crystal & system & method & remark & initial-state Ga 1s binding-energy shift (relative to its element's mean in the defect-free film) [eV] & initial-state Ga 1s binding-energy shift (relative to the same atom without the defect) [eV] \\
\hline
amorphous In-Ga-Zn oxide (In:Ga:Zn = 1:4:1) & Ga atom (bonded to 4 O; 3.24 Å from the defect) at interstitial H (charge -1; as a hydroxyl; nearest metals Ga at 2.5 Å, Ga at 2.5 Å, Ga at 2.7 Å, Ga at 2.9 Å and Zn at 2.9 Å) & r2SCAN meta-GGA & not checked against measurements; a learned potential made the glass; metals trap two of the electrons, and in HSE06 such forms are almost never as stable as charge +1; includes a lasting rearrangement of the glass; without the cell's charged background, about 0.2 eV higher per unit of positive charge; with the core hole its sign may differ & -0.20 & -0.45 \\
amorphous multicomponent oxide with In, Ga and Zn cations in a mole ratio of 3:2:1 & Ga atom (bonded to 5 O; 2.64 Å from the defect) at an O vacancy holding one H (charge +1; as H on metal; the missing O was bonded to 1 In, 2 Ga and 1 Zn; nearest metals Ga at 1.8 Å, In at 2.0 Å, Ga at 2.6 Å, Zn at 3.1 Å and Ga at 3.2 Å) & r2SCAN meta-GGA & not checked against measurements; a learned potential made the glass; without the cell's charged background, about 0.2 eV higher per unit of positive charge; with the core hole its sign may differ & 0.26 & 0.15 \\